1. silver pyrosilicate (C2/m): DFT-r2SCAN mean Bader charge (Ag) 0.61 e, mean Bader charge (Si) 3.31 e, mean Bader charge (O) -1.47 e
2. Hf4ZrZn (P4/mmm): DFT-r2SCAN mean Bader charge (Hf) 0.25 e, mean Bader charge (Zr) 0.17 e, mean Bader charge (Zn) -1.15 e
3. Sr3TiMo2O9 (C2): r²SCAN+U mean Bader charge (Sr) 1.64 e, mean Bader charge (Ti) 2.36 e, mean Bader charge (Mo) 2.35 e, mean Bader charge (O) -1.33 e
4. CaYAuSn (F4̄3m): DFT-r2SCAN mean Bader charge (Ca) 1.37 e, mean Bader charge (Y) 1.65 e, mean Bader charge (Au) -1.46 e, mean Bader charge (Sn) -1.56 e
5. Rb₂SnH₄ (P2₁/m): DFT-r2SCAN mean Bader charge (Rb) 0.81 e, mean Bader charge (Sn) 0.58 e, mean Bader charge (H) -0.55 e
6. Cr₅GeB₂ (I4/mcm): DFT-r2SCAN mean Bader charge (Cr) 0.69 e, mean Bader charge (Ge) -1.15 e, mean Bader charge (B) -1.16 e
7. Pb₃CdF₈ (Pm3̄m): DFT-r2SCAN mean Bader charge (Pb) 1.62 e, mean Bader charge (Cd) 1.54 e, mean Bader charge (F) -0.80 e
8. SrCaRu₂Ge₂ (P4mm): DFT-r2SCAN mean Bader charge (Sr) 1.31 e, mean Bader charge (Ca) 1.33 e, mean Bader charge (Ru) -0.67 e, mean Bader charge (Ge) -0.65 e
9. La₂Co₃Si (R3̄m): DFT-r2SCAN mean Bader charge (La) 1.07 e, mean Bader charge (Co) -0.55 e, mean Bader charge (Si) -0.50 e
10. Rb₂LiPS₄ (P1̄): r²SCAN+rVV10 mean Bader charge (Rb) 0.83 e, mean Bader charge (Li) 0.88 e, mean Bader charge (P) 1.56 e, mean Bader charge (S) -1.02 e
11. WMoFeB₂ (Imm2): DFT-r2SCAN mean Bader charge (W) 0.82 e, mean Bader charge (Mo) 0.79 e, mean Bader charge (Fe) 0.06 e, mean Bader charge (B) -0.83 e
12. HfPd₈ (I4/mmm): DFT-r2SCAN mean Bader charge (Hf) 1.90 e, mean Bader charge (Pd) -0.24 e